Simulation summary

Crystal; Symmetry; Case; Functional; Remark; Result
reaction 2 Ni(EtCp)2(g) + 3/2 [AlCl3]2(g) + 5/2 H2(g) → Ni2Al3(s) + 4 cyclo[C(CHCH3)CHCHCHCH](g) + 9 HCl(g); -; -; ωB97M-V with measured sublimation enthalpies and rev-vdW-DF2's formation energy of the solid; this method missed its lab check; reaction enthalpy at 298 K 11.50 eV
H3O⁺-mediated Si–O bond hydrolysis in Si(OH)2F–OSi(OH)3 (SiO2 cluster model) in aqueous solution; -; no further explicit waters, etchant at 1 mol/L, associative path; LC-ωPBE-D3(BJ)/SMD//B3LYP-D4; "this method missed its lab check; with so few waters the separated reactants lie too high, so the etchant seems too reactive"; "Gibbs energy of the reactant complex relative to the separated reactants (25 °C) -9.1 kJ/mol; Gibbs energy of the first transition state relative to the separated reactants (Si-O forms and H transfer, 25 °C) 88.0 kJ/mol; Gibbs energy of the intermediate relative to the separated reactants (adduct, 25 °C) 56.3 kJ/mol; Gibbs energy of the second transition state relative to the separated reactants (Si-O breaks and H transfer, 25 °C) 73.7 kJ/mol; Gibbs energy of the product complex relative to the separated reactants (25 °C) 40.0 kJ/mol"
C-type yttrium oxide; -; Al substituting for Y neighboring Si substituting for Y, charge 0, spin 1/2, on the Y site with 6 O at a mean 2.28 Å and the Y site with 6 O at a mean 2.28 Å, about C1 symmetry, nucleus: O with 4 Y at 2.22 to 2.30 Å, 4.18 Å from the atom with the most spin; DD-PBE0 on HSE06 geometries; "this charge is never the stable one; the sign means little, as η is near 1"; quadrupole coupling eQVzz/h of ¹⁷O -0.77 MHz
cubic ruthenium; Fm-3m, no. 225; under a constant hydrostatic pressure of 4 GPa, in shear on (111) along [11-2], other stresses relaxed, stress and strain counted from the hydrostatic state; RPBE; "not checked against measurements; in r2SCAN an instability sets in before the peak"; "ideal shear strength (first peak of the true stress) 22.2 GPa; engineering shear strain at the peak stress 21 %"
Nb diffusion along the coincidence interface of Rh(111) with Ti-terminated TiN(111); -; matched at 16:13 surface cells, rotated by 13.9°, TiN strained by -0.4% and -0.4%; DFT (PBEsol); "the same calculation in r2SCAN missed its lab check; an idealized interface; metastable, as the host can rebuild around the defect"; energy of the pair of substitutional Nb and a vacancy on Rh sites above the most stable state of Nb there 1.47 eV
w-aluminum nitride; -; Re substituting for Al, net spin 1 μB at charge +3 and 2 μB at charge +2; DD-r²SCAN; such values missed their lab check; emission width at 0 K (electron capture at charge +3) 0.58 eV
monoclinic hafnium oxide; P21/c, no. 14; Cr substituting for Hf, charge -1, 3 unpaired electrons, no free-carrier scattering, averaged over directions; PBEsol (partly with r²SCAN force constants) + T-matrix and Boltzmann transport; "the same calculation in r2SCAN missed its lab check on dopants that give free carriers; the defect's scattering is probably a little low; leaves out scattering by the defect's spin or reorientation; the host's anharmonic force constants fit less well than usual"; threshold defect concentration (lowering the lattice thermal conductivity at 300 K by 10%) 1e+20 cm⁻³
β-Si3N4 (0001) surface without adsorbates; -; "surface Si atom (bonded to 3 N, and to F of the adsorbate; 0.2 Å below the adsorbate-free surface's top heavy atom; Si-N 1.72 to 1.78 Å, Si-adsorbate F 1.56 Å) beside reacted SF6 (split into F2S (on N) and 4 × F (on Si)), coverage 0.67 per nm²"; r²SCAN on r²SCAN+rVV10 geometries; "the surface is metastable, as it has a lower form; other products may be lower"; "Bader charge of Si (ground state) 3.12 e; Bader charge of Si (with the core hole, counting its charge) 3.10 e"